Calculated properties

When S_Se (site 7 of 8) in Ta₂WMoSe₈ (P1) (1/16 substitution) is calculated with r2SCAN+rVV10, the length of lattice vector a is 3.374 Å, the b-axis lattice constant is 5.847 Å, the c lattice constant is 13.37 Å, the average of the 3 shortest interatomic distances from the doping site is 2.421 Å and the lattice volume change on a per-atom basis is -0.747 %.